Computed values

Compound	Symmetry	Functional	Remark	net spin moment [Bohr magnetons per atom]
orthorhombic Ti₄ScN₅	Immm	r2SCAN	-	0.00
Os3Te2Se6	R-3	r2SCAN	the magnetic order is undecided	0.00
rhombohedral Al₁₀Ga₆B	R3m	r2SCAN	-	0.00
tetragonal SnPd₅CsTe₂	P4/mmm	r2SCAN+rVV10	-	0.00
cubic TiGd₃O₆	Ia-3	r2SCAN	the magnetic order is undecided	0.60
TiWN3	Cmcm	PBEsol	-	0.00
tetragonal AlFeW₉	P4/nmm	r2SCAN	-	0.00
orthorhombic Ga₉Ba₁₁C₆₀	Amm2	r2SCAN+rVV10	-	0.00
triclinic Mg₇Ge₉O₂₄	P1	r2SCAN	-	0.00
rhombohedral Nb₄In₂N₃	R-3m	r2SCAN	-	0.00
monoclinic MnLi₃₁O₈SeCl₁₅	P2	r2SCAN	the magnetic order is undecided	0.09
orthorhombic Pt₃Ni₅Fe₄	Pmmm	r2SCAN	-	1.49
orthorhombic GaCsC₉Te₂	Fmmm	LDA	-	0.00
monoclinic Al₁₀Ga₂BeZn₅O₂₄	C2	r2SCAN	-	0.00
trigonal GaPbF₇	P3₁21	r2SCAN	-	0.00
tetragonal AlZn₆Mg₈CuSe₁₆	I-42m	r2SCAN	-	0.00
tetragonal In₂HgSiSe₄S₂	P-4	r2SCAN+rVV10	-	0.00
InAsO4	Cmcm	r2SCAN+rVV10	-	0.00
Sr3WO6	P21/c	HSE06	-	0.00
rhombohedral AlInAc₂O₆	R-3	r2SCAN	-	0.00
Ta5CuAu3	I4mm	r2SCAN	-	0.00
trigonal Al₃YTe₆	P-31c	r2SCAN+rVV10	-	0.00
monoclinic Hf₂₀SrS₁₂	P2/m	r2SCAN	-	0.00
orthorhombic In₂AuPdRh	Cmmm	r2SCAN+rVV10	-	0.00